Simulation summary

crystal; space group; system; theory; remark; result
Ru atom inserted into amorphous ZrB₂; -; relaxed from the largest voids, mean over sites; DFT-r2SCAN; "not checked against measurements; a learned potential made the glass"; solution energy with respect to elemental bulk Ru -0.27 eV
Al atom inserted into amorphous LaAlO₃; -; charge +1, Fermi level at mid-gap, mean over cells' lowest sites; DFT-r2SCAN; "not checked against measurements; a learned potential made the glass"; "solution energy with respect to elemental bulk Al -0.39 eV; solution energy relative to a free Al atom -3.98 eV"
Ta2C; P-3m1; interstitial Al; DFT-r2SCAN; not checked against measurements; Al defect formation energy (reference: elemental bulk Al) 5.59 eV
an extra In atom in hydrogenated amorphous silicon carbide (SiC:H) with 42% H; -; charge +1, Fermi level at mid-gap, mean over cells' lowest sites; DD-PBE0 on r2SCAN geometries; "not checked against measurements; the glass is a bond-switching model"; solution energy relative to a free In atom -0.20 eV
amorphous Al3O3N; -; one He atom, at one cell's lowest site, centred 2.24 Å from the nearest atom of the undisturbed glass, closest contact He to O 2.32 Å; r2SCAN+rVV10; "not checked against measurements; a learned potential made the glass"; "solution energy (relative to the free gas, negative if bound) 0.34 eV; ZPE term in the dissolution energy 0.06 eV"
a-TiSi₂O₆; -; one H2 molecule, at one cell's lowest site, centred 3.01 Å from the nearest atom of the undisturbed glass, closest contact H to O 2.72 Å; r2SCAN+rVV10; "not checked against measurements; a learned potential made the glass"; "solution energy (relative to the free gas, negative if bound) -0.15 eV; ZPE term in the dissolution energy 0.06 eV"
a-Al₂SiO₅; -; one H2O molecule, at one cell's lowest site, centred 2.22 Å from the nearest atom of the undisturbed glass, closest contact H to O 1.71 Å; r2SCAN+rVV10; "not checked against measurements; a learned potential made the glass; for the intact gas, which may also react with the glass"; "solution energy (relative to the free gas, negative if bound) -1.26 eV; ZPE term in the dissolution energy 0.14 eV"
amorphous Si₄₂C₁₀O₆₄ cell representing H-free SiOC with 9 at.% C; -; one NO molecule, at one cell's lowest site, centred 2.91 Å from the nearest atom of the undisturbed glass, closest contact N to O 2.97 Å; r2SCAN+rVV10; "not checked against measurements; the glass is a bond-switching model; the search can miss sites where the gas takes an electron or reacts"; "solution energy (relative to the free gas, negative if bound) -0.38 eV; ZPE term in the dissolution energy 0.03 eV"